{"formula": "aqueous cleavage of the Si-Si bond of Si(OH)3-SiH2BH3⁻ (a cluster model of boron-doped silicon) by F⁻", "case": "associative attack at 1 molar etchant, with 3 more water molecules included explicitly", "xc": "r2SCAN-D4/SMD//B3LYP-D4", "remark": "this method missed its lab check; continuum solvation is poor at so high a charge", "Gibbs energy barrier at 25 °C (largest rise from the reactants or any minimum reached first) [kJ/mol]": 105.6, "log10 of the Eyring rate per bond in s⁻¹ (25 °C, 1 mol/L of etchant)": -5.7}
{"formula": "β-Si3N4 (0001) surface with NH2 and NH densities of 6.0 and 6.0 nm⁻², respectively", "case": "reaction N-Hf(NMe2)3* + NH3 → N-Hf(NH2)(NMe2)2* + HNMe2 (co-reactant's ligand exchange; following N-H* + Hf(NMe2)4 → N-Hf(NMe2)3* + HNMe2; the grafted Hf is bonded to one NH and one NH2 of the surface), slab model with a 1.50 nm² lateral cell", "xc": "transition-state theory on HSE06-D3(BJ)//r2SCAN+rVV10", "remark": "r2SCAN+rVV10 missed its lab check on barriers", "log10 of the rate constant of crossing the barrier in s⁻¹ (from the adsorbed state, 300 °C)": 6.0, "log10 of the rate constant of crossing the barrier in s⁻¹ (from the adsorbed state, 400 °C)": 7.0}
{"formula": "amorphous In-Zn oxide (In:Zn = 1:5)", "case": "Zn atom (with a share of the trapped electrons; neighbours O at 1.93, 2.01 and 2.13 Å; nearest metal Zn at 2.66 Å; 1.6 Å from the defect) at an O vacancy (charge 0; the missing O was bonded to 1 In and 3 Zn; nearest metals Zn at 1.6 Å, Zn at 1.7 Å, In at 2.2 Å, Zn at 2.6 Å and Zn at 3.1 Å)", "xc": "LAK on r2SCAN geometries", "remark": "such values missed their lab check; a learned potential made the glass", "quadrupole coupling C_Q of ⁶⁷Zn [MHz]": -17.3, "field-gradient asymmetry η": 0.68}
{"formula": "antipolar orthorhombic (Pbca) HfO2 with Mo on 6.25% of the cation sites and compensating vacancies on 3.12% of the cation sites", "case": "stress-free, one quasi-random Hf29Mo2O64 cell", "xc": "LDA", "remark": "not checked against measurements", "energy relative to the polar Pca21 phase [meV per formula unit]": -13.0}